Relaxed structures from a DFT study of BaF2 (Fm-3m); fluorite-type structure, in tension along [110]

They can include metastable forms, forms that only their symmetry keeps from distorting, and reference structures, such as a clean host or a free molecule. Many lattices were held, and may come from another functional.

The crystal (BaF2), relaxed in r2SCAN with its tensile strain held at 1% and its other strains free:
{"group": "Immm", "cell": {"a": 4.367, "b": 4.424, "c": 6.173}, "sites": [["Ba", "2a", 0, 0, 0], ["F", "4j", 0, 0.5, 0.2488]]}

The crystal (BaF2), relaxed in r2SCAN with its tensile strain held at 2.5% and its other strains free:
{"group": "Immm", "cell": {"a": 4.348, "b": 4.49, "c": 6.145}, "sites": [["Ba", "2a", 0, 0, 0], ["F", "4j", 0, 0.5, 0.2468]]}

The crystal (BaF2), relaxed in r2SCAN with its tensile strain held at 5% and its other strains free:
{"group": "Immm", "cell": {"a": 4.318, "b": 4.599, "c": 6.102}, "sites": [["Ba", "2a", 0, 0, 0], ["F", "4j", 0, 0.5, 0.2443]]}

The crystal (BaF2), relaxed in r2SCAN with its tensile strain held at 7.5% and its other strains free:
{"group": "Immm", "cell": {"a": 4.289, "b": 4.709, "c": 6.065}, "sites": [["Ba", "2a", 0, 0, 0], ["F", "4j", 0, 0.5, 0.2421]]}

The crystal (BaF2), relaxed in r2SCAN with its tensile strain held at 10% and its other strains free:
{"group": "Immm", "cell": {"a": 4.264, "b": 4.818, "c": 6.033}, "sites": [["Ba", "2a", 0, 0, 0], ["F", "4j", 0, 0.5, 0.2412]]}

The crystal (BaF2), relaxed in r2SCAN with its tensile strain held at 12.5% and its other strains free:
{"group": "Immm", "cell": {"a": 4.242, "b": 4.928, "c": 6.01}, "sites": [["Ba", "2a", 0, 0, 0], ["F", "4j", 0, 0.5, 0.2402]]}

The crystal (BaF2), relaxed in r2SCAN with its tensile strain held at 15% and its other strains free:
{"group": "Immm", "cell": {"a": 4.219, "b": 5.037, "c": 5.988}, "sites": [["Ba", "2a", 0, 0, 0], ["F", "4j", 0, 0.5, 0.2399]]}

The crystal (BaF2), relaxed in r2SCAN with its tensile strain held at 17.5% and its other strains free:
{"group": "Immm", "cell": {"a": 4.202, "b": 5.147, "c": 5.973}, "sites": [["Ba", "2a", 0, 0, 0], ["F", "4j", 0, 0.5, 0.2398]]}

The crystal (BaF2), relaxed in r2SCAN with its tensile strain held at 20% and its other strains free:
{"group": "Immm", "cell": {"a": 4.186, "b": 5.256, "c": 5.961}, "sites": [["Ba", "2a", 0, 0, 0], ["F", "4j", 0, 0.5, 0.2399]]}

The crystal (BaF2), relaxed in r2SCAN with its tensile strain held at 22.5% and its other strains free:
{"group": "Immm", "cell": {"a": 4.172, "b": 5.366, "c": 5.958}, "sites": [["Ba", "2a", 0, 0, 0], ["F", "4j", 0, 0.5, 0.2405]]}

The crystal (BaF2), relaxed in r2SCAN with its tensile strain held at 27.5% and its other strains free:
{"group": "Immm", "cell": {"a": 4.146, "b": 5.585, "c": 5.96}, "sites": [["Ba", "2a", 0, 0, 0], ["F", "4j", 0, 0.5, 0.2421]]}

The crystal (BaF2), relaxed in r2SCAN with its tensile strain held at 30% and its other strains free:
{"group": "Immm", "cell": {"a": 4.136, "b": 5.694, "c": 5.963}, "sites": [["Ba", "2a", 0, 0, 0], ["F", "4j", 0, 0.5, 0.2432]]}

The crystal (BaF2), relaxed in r2SCAN with its tensile strain held at 32.5% and its other strains free:
{"group": "Immm", "cell": {"a": 4.127, "b": 5.804, "c": 5.973}, "sites": [["Ba", "2a", 0, 0, 0], ["F", "4j", 0, 0.5, 0.2442]]}

The crystal (BaF2), relaxed in r2SCAN with its tensile strain held at 25% and its other strains free:
{"group": "Immm", "cell": {"a": 4.158, "b": 5.475, "c": 5.956}, "sites": [["Ba", "2a", 0, 0, 0], ["F", "4j", 0, 0.5, 0.2412]]}

The crystal (BaF2), relaxed in PBEsol with its tensile strain held at 1% and its other strains free:
{"group": "Immm", "cell": {"a": 4.328, "b": 4.385, "c": 6.119}, "sites": [["Ba", "2a", 0, 0, 0], ["F", "4j", 0, 0.5, 0.2489]]}

The crystal (BaF2), relaxed in PBEsol with its tensile strain held at 2.5% and its other strains free:
{"group": "Immm", "cell": {"a": 4.308, "b": 4.45, "c": 6.093}, "sites": [["Ba", "2a", 0, 0, 0], ["F", "4j", 0, 0.5, 0.2469]]}

The crystal (BaF2), relaxed in PBEsol with its tensile strain held at 5% and its other strains free:
{"group": "Immm", "cell": {"a": 4.276, "b": 4.558, "c": 6.053}, "sites": [["Ba", "2a", 0, 0, 0], ["F", "4j", 0, 0.5, 0.2444]]}

The crystal (BaF2), relaxed in PBEsol with its tensile strain held at 7.5% and its other strains free:
{"group": "Immm", "cell": {"a": 4.248, "b": 4.667, "c": 6.016}, "sites": [["Ba", "2a", 0, 0, 0], ["F", "4j", 0, 0.5, 0.2427]]}

The crystal (BaF2), relaxed in PBEsol with its tensile strain held at 10% and its other strains free:
{"group": "Immm", "cell": {"a": 4.22, "b": 4.775, "c": 5.987}, "sites": [["Ba", "2a", 0, 0, 0], ["F", "4j", 0, 0.5, 0.2413]]}

The crystal (BaF2), relaxed in PBEsol with its tensile strain held at 12.5% and its other strains free:
{"group": "Immm", "cell": {"a": 4.197, "b": 4.884, "c": 5.964}, "sites": [["Ba", "2a", 0, 0, 0], ["F", "4j", 0, 0.5, 0.2408]]}

The crystal (BaF2), relaxed in PBEsol with its tensile strain held at 15% and its other strains free:
{"group": "Immm", "cell": {"a": 4.176, "b": 4.992, "c": 5.947}, "sites": [["Ba", "2a", 0, 0, 0], ["F", "4j", 0, 0.5, 0.2404]]}

The crystal (BaF2), relaxed in PBEsol with its tensile strain held at 17.5% and its other strains free:
{"group": "Immm", "cell": {"a": 4.157, "b": 5.101, "c": 5.934}, "sites": [["Ba", "2a", 0, 0, 0], ["F", "4j", 0, 0.5, 0.2404]]}

The crystal (BaF2), relaxed in PBEsol with its tensile strain held at 20% and its other strains free:
{"group": "Immm", "cell": {"a": 4.139, "b": 5.209, "c": 5.927}, "sites": [["Ba", "2a", 0, 0, 0], ["F", "4j", 0, 0.5, 0.2407]]}

The crystal (BaF2), relaxed in PBEsol with its tensile strain held at 22.5% and its other strains free:
{"group": "Immm", "cell": {"a": 4.124, "b": 5.318, "c": 5.924}, "sites": [["Ba", "2a", 0, 0, 0], ["F", "4j", 0, 0.5, 0.2414]]}

The crystal (BaF2), relaxed in PBEsol with its tensile strain held at 27.5% and its other strains free:
{"group": "Immm", "cell": {"a": 4.098, "b": 5.535, "c": 5.932}, "sites": [["Ba", "2a", 0, 0, 0], ["F", "4j", 0, 0.5, 0.2433]]}

The crystal (BaF2), relaxed in PBEsol with its tensile strain held at 30% and its other strains free:
{"group": "Immm", "cell": {"a": 4.087, "b": 5.643, "c": 5.943}, "sites": [["Ba", "2a", 0, 0, 0], ["F", "4j", 0, 0.5, 0.2442]]}

The crystal (BaF2), relaxed in PBEsol with its tensile strain held at 25% and its other strains free:
{"group": "Immm", "cell": {"a": 4.11, "b": 5.426, "c": 5.925}, "sites": [["Ba", "2a", 0, 0, 0], ["F", "4j", 0, 0.5, 0.2421]]}

The crystal (BaF2), relaxed in RPBE with its tensile strain held at 1% and its other strains free:
{"group": "Immm", "cell": {"a": 4.48, "b": 4.542, "c": 6.345}, "sites": [["Ba", "2a", 0, 0, 0], ["F", "4j", 0, 0.5, 0.2493]]}

The crystal (BaF2), relaxed in RPBE with its tensile strain held at 2.5% and its other strains free:
{"group": "Immm", "cell": {"a": 4.456, "b": 4.609, "c": 6.326}, "sites": [["Ba", "2a", 0, 0, 0], ["F", "4j", 0, 0.5, 0.2482]]}

The crystal (BaF2), relaxed in RPBE with its tensile strain held at 5% and its other strains free:
{"group": "Immm", "cell": {"a": 4.417, "b": 4.722, "c": 6.298}, "sites": [["Ba", "2a", 0, 0, 0], ["F", "4j", 0, 0.5, 0.2467]]}

The crystal (BaF2), relaxed in RPBE with its tensile strain held at 7.5% and its other strains free:
{"group": "Immm", "cell": {"a": 4.381, "b": 4.834, "c": 6.277}, "sites": [["Ba", "2a", 0, 0, 0], ["F", "4j", 0, 0.5, 0.246]]}

The crystal (BaF2), relaxed in RPBE with its tensile strain held at 10% and its other strains free:
{"group": "Immm", "cell": {"a": 4.349, "b": 4.946, "c": 6.262}, "sites": [["Ba", "2a", 0, 0, 0], ["F", "4j", 0, 0.5, 0.2458]]}

The crystal (BaF2), relaxed in RPBE with its tensile strain held at 12.5% and its other strains free:
{"group": "Immm", "cell": {"a": 4.321, "b": 5.059, "c": 6.252}, "sites": [["Ba", "2a", 0, 0, 0], ["F", "4j", 0, 0.5, 0.246]]}

The crystal (BaF2), relaxed in RPBE with its tensile strain held at 15% and its other strains free:
{"group": "Immm", "cell": {"a": 4.295, "b": 5.171, "c": 6.248}, "sites": [["Ba", "2a", 0, 0, 0], ["F", "4j", 0, 0.5, 0.2464]]}

The crystal (BaF2), relaxed in RPBE with its tensile strain held at 17.5% and its other strains free:
{"group": "Immm", "cell": {"a": 4.271, "b": 5.284, "c": 6.249}, "sites": [["Ba", "2a", 0, 0, 0], ["F", "4j", 0, 0.5, 0.247]]}

The crystal (BaF2), relaxed in RPBE with its tensile strain held at 20% and its other strains free:
{"group": "Immm", "cell": {"a": 4.25, "b": 5.396, "c": 6.253}, "sites": [["Ba", "2a", 0, 0, 0], ["F", "4j", 0, 0.5, 0.248]]}

The crystal (BaF2), relaxed in RPBE with its tensile strain held at 25% and its other strains free:
{"group": "Immm", "cell": {"a": 4.217, "b": 5.621, "c": 6.278}, "sites": [["Ba", "2a", 0, 0, 0], ["F", "4j", 0, 0.5, 0.2503]]}

The crystal (BaF2), relaxed in RPBE with its tensile strain held at 27.5% and its other strains free:
{"group": "Immm", "cell": {"a": 4.2, "b": 5.733, "c": 6.294}, "sites": [["Ba", "2a", 0, 0, 0], ["F", "4j", 0, 0.5, 0.2518]]}

The crystal (BaF2), relaxed in RPBE with its tensile strain held at 22.5% and its other strains free:
{"group": "Immm", "cell": {"a": 4.232, "b": 5.508, "c": 6.263}, "sites": [["Ba", "2a", 0, 0, 0], ["F", "4j", 0, 0.5, 0.249]]}
